{"formula": "As1 Cs3 O4", "sg": "#62", "xc": "DFT-r2SCAN", "average Cs vibrational frequency ωav [1/cm]": 64, "average As vibrational frequency ωav [1/cm]": 312, "average O vibrational frequency ωav [1/cm]": 381}
{"formula": "Ba2Sr3CaS6", "sg": "C2/m", "xc": "r²SCAN+rVV10 and r²SCAN", "position of the strongest infrared absorption band [1/cm]": 153, "integrated molar absorption coefficient of the strongest IR band [km/mol]": 728, "total infrared absorption intensity [km/mol]": 4494, "highest polar LO phonon frequency [1/cm]": 294}
{"formula": "B2 In1 O6 Y1", "sg": "#148", "case": "T/K = 300", "xc": "DFT-r2SCAN", "frequency below which phonons contribute 50% of κL [1/cm]": 78, "frequency below which phonons contribute 90% of κL [1/cm]": 183}
{"formula": "RbHoO2", "sg": "R-3m", "xc": "DFT-r2SCAN", "average Rb vibrational frequency ωav [1/cm]": 100, "average Ho vibrational frequency ωav [1/cm]": 139, "average O vibrational frequency ωav [1/cm]": 362}
{"formula": "Ta2GaC MAX phase", "case": "C 1s level, reference: graphite, in space group 194", "xc": "DFT-r2SCAN", "BE relative to EF [eV]": 283.33, "core-level binding energy shift [eV]": -1.07, "core-level shift in the initial-state approximation [eV]": -0.01, "final-state contribution to the CLS [eV]": -1.06}
{"formula": "D03 Ta3W", "xc": "DFT-r2SCAN", "phonon contribution to the Helmholtz free energy (T = 50 K) [meV/atom]": 24, "phonon contribution to the Helmholtz free energy (T = 100 K) [meV/atom]": 20, "phonon contribution to the Helmholtz free energy (T = 200 K) [meV/atom]": -3, "phonon contribution to the Helmholtz free energy (T = 298 K) [meV/atom]": -37, "phonon contribution to the Helmholtz free energy (T = 600 K) [meV/atom]": -184, "phonon contribution to the Helmholtz free energy (T = 1000 K) [meV/atom]": -440}
{"formula": "Al1 Ca2 O6 Sb1", "sg": "#14", "case": "T/K = 300", "xc": "DFT-r2SCAN", "a-axis phonon thermal conductivity κph [W/m-K]": 7.8, "b-direction phonon thermal conductivity kph [W/m-K]": 7.5, "κ_lat (c axis) [W/m-K]": 8.0}
{"formula": "F2 O12 Sr3 Ta4", "sg": "#166", "xc": "DFT-HSE06", "ion-clamped dielectric constant": 3.90, "refractive index n": 1.98, "n_max − n_min": 0.053, "below-gap reflectance": 0.107, "electronic polarisability [Å³ per formula unit]": 34.6}
{"formula": "MgAl2H8 (magnesium aluminum hydride)", "sg": "#164", "xc": "r²SCAN and r²SCAN+rVV10", "remark": "has imaginary modes", "ion-clamped dielectric constant": 2.90, "refractive index n": 1.70, "n_max − n_min": 0.035, "below-gap reflectance": 0.068, "electronic polarisability [Å³ per formula unit]": 12.4, "highest polar LO phonon frequency [1/cm]": 2104}
{"formula": "BaAuSe3", "sg": "P21/m", "xc": "r²SCAN + spin-orbit coupling", "remark": "The undoped crystal's own electrons and holes change the coefficient by 10 μV/K or more up to 10²¹ per cm³ at 300 K, up to 10²¹ at 600 K and up to 10²¹ at 900 K, and the second set's often at heavier doping and lower temperature too. Those values, of which some even have their sign reversed, hang on the overlap, and on giving electrons and holes the same relaxation time. r2SCAN can close a real gap. HSE06 gives these bands no gap", "intrinsic thermopower along the most conductive direction at 300 K [μV/K]": 0, "intrinsic thermopower along the most conductive direction at 600 K [μV/K]": 1, "intrinsic thermopower along the most conductive direction at 900 K [μV/K]": 1, "undoped Seebeck coefficient along the second-best conducting direction at 300 K [μV/K]": 16, "undoped Seebeck coefficient along the second-best conducting direction at 600 K [μV/K]": 33, "undoped Seebeck coefficient along the second-best conducting direction at 900 K [μV/K]": 51}
{"formula": "double perovskite Sr2ScSbO6", "sg": "#14", "case": "free holes", "xc": "r²SCAN + spin-orbit coupling", "Seebeck coefficient at 900 K and a carrier concentration of 1e+18 cm⁻³ [μV/K]": 857, "Seebeck coefficient at 900 K and a carrier concentration of 1e+19 cm⁻³ [μV/K]": 659, "Seebeck coefficient at 900 K and a carrier concentration of 1e+20 cm⁻³ [μV/K]": 461, "Seebeck coefficient at 900 K and a carrier concentration of 1e+21 cm⁻³ [μV/K]": 263}
{"formula": "Mn1 O8 P2 Zn2", "sg": "#14", "xc": "r²SCAN+U", "average Zn vibrational frequency ωav [1/cm]": 181, "average Mn vibrational frequency ωav [1/cm]": 183, "average P vibrational frequency ωav [1/cm]": 642, "average O vibrational frequency ωav [1/cm]": 507}
{"formula": "MnCr2S4 (manganese chromium sulfide)", "sg": "#12", "case": "T/K = 600", "xc": "DFT-r2SCAN", "a-axis κph within one 100 nm crystallite [W/m-K]": 1.5, "phonon thermal conductivity in the b direction inside one 100 nm grain [W/m-K]": 3.5, "κL along c in a single 100 nm grain [W/m-K]": 2.1}
{"formula": "La2 O5 Si1", "sg": "#15", "xc": "DFT-r2SCAN", "average La vibrational frequency ωav [1/cm]": 136, "average Si vibrational frequency ωav [1/cm]": 583, "average O vibrational frequency ωav [1/cm]": 422}
{"formula": "Ca2 Ge1 Mg2 Si1", "sg": "#99", "xc": "DFT-r2SCAN", "ion-clamped dielectric constant": 15.5, "ionic dielectric constant": 12.2, "refractive index n": 3.93, "n_max − n_min": 0.420, "below-gap reflectance": 0.354, "electronic polarisability [Å³ per formula unit]": 27.8}
{"formula": "ordered MgTe0.75Se0.25", "sg": "#160", "case": "free holes", "xc": "r²SCAN + spin-orbit coupling", "Seebeck coefficient at 900 K and a carrier concentration of 1e+18 cm⁻³ [μV/K]": 637, "Seebeck coefficient at 900 K and a carrier concentration of 1e+19 cm⁻³ [μV/K]": 440, "Seebeck coefficient at 900 K and a carrier concentration of 1e+20 cm⁻³ [μV/K]": 255, "Seebeck coefficient at 900 K and a carrier concentration of 1e+21 cm⁻³ [μV/K]": 127}